First-principles data

With LAK on r²SCAN geometries, we obtain for an In atom (neighbours O at 2.09, 2.17, 2.18, 2.22 and 2.23 Å; H at 1.94 Å; nearest metal Ga at 3.09 Å; 1.94 Å from the defect) at an O vacancy holding two H (charge +2; as one H on metal and a hydroxyl; the missing O was bonded to 4 In; nearest metals In at 2.1 Å, In at 2.2 Å, In at 2.5 Å, In at 2.6 Å and Ga at 3.6 Å) in amorphous In-Ga oxide (In:Ga = 2:1) (remark: such values missed their lab check, which had only other elements; a learned potential made the glass) a quadrupole coupling C_Q of ¹¹⁵In of 82 MHz and a field-gradient asymmetry η of 0.64.
Calculations on an In atom (bonded to 6 O; 3.87 Å from the defect) at an O vacancy (charge +2; the missing O was bonded to 3 In; nearest metals In at 1.9 Å, In at 2.0 Å, In at 2.2 Å, In at 3.7 Å and In at 3.9 Å) in indium zinc oxide (amorphous, 5 In per 1 Zn) with r²SCAN (remark: such values missed their lab check, which had only other elements; a learned potential made the glass) yield a quadrupole coupling C_Q of ¹¹⁵In of -260 MHz and a field-gradient asymmetry η of 0.33.